{"formula": "24R-silicon carbide", "sg": "R3m", "xc": "HSE06", "net magnetic moment [μB per atom]": 0.0}
{"formula": "Mn4FeGe", "sg": "P-6m2", "xc": "r2SCAN", "calculated band gap [eV]": 0.0}
{"formula": "GaPtLaH2", "sg": "P63/mmc", "xc": "r2SCAN", "bulk modulus [GPa]": 89}
{"formula": "SnHgTl2Se4", "sg": "I-42m", "xc": "HSE06", "complexity factor of the holes in HSE06": 1.3, "hole mass in HSE06, in the lightest direction [mₑ]": 0.35, "hole mass in HSE06, in the heaviest direction [mₑ]": 1.36, "least vertical distance from the holes' band to the next, near its edge, in HSE06 [eV]": 1.00, "assured complexity factor of the holes in HSE06": 1.3, "assured density-of-states mass of the holes in HSE06 [mₑ]": 0.54}
{"formula": "NaSn3Se4", "sg": "I4/mmm", "case": "(101) surface", "xc": "r2SCAN+rVV10", "surface energy [J/m²]": 0.4}
{"formula": "PtNiSi2", "sg": "P21/m", "case": "(11-1) surface", "xc": "r2SCAN", "adsorption energy of H by r2SCAN [eV]": -0.627, "adsorption energy of CO by r2SCAN [eV]": -1.83, "adsorption energy of H less that of CO by r2SCAN [eV]": 1.21}
{"formula": "Zn15PbBa8O24", "sg": "Fmm2", "case": "(100) surface", "xc": "r2SCAN", "surface energy [J/m²]": 0.7}
{"formula": "Ga2Ca2O5", "sg": "Ima2", "xc": "HSE06", "calculated least direct gap [eV]": 4.02}
{"formula": "Ti3P-type Nb3Si", "case": "chlorine in an interstitial position", "xc": "r2SCAN", "binding energy of one added Cl atom [eV]": -1.93, "volume that one added Cl atom takes up [Å³]": 16.2, "change of the cell's net moment with one Cl atom added [μB]": 0.00}
{"formula": "Be15Ge16BiP32", "sg": "P-4", "xc": "HSE06", "calculated band gap [eV]": 0.0}
{"formula": "Sn2Cu5S7", "sg": "C2", "case": "(421) surface", "xc": "r2SCAN", "remark": "on the first side of (421), O next to Sn, H to S", "barrier to splitting adsorbed H2O in r2SCAN [eV]": 0.41, "transition-state energy for splitting H2O in r2SCAN [eV]": -0.758, "energy of H2O's fragments side by side in r2SCAN [eV]": -1.00}
{"formula": "ZnHg2Te3", "sg": "Cc", "xc": "HSE06 with spin-orbit coupling where it matters, averaged at 300 K, over all directions", "mean hole mass in HSE06 [mₑ]": 0.44}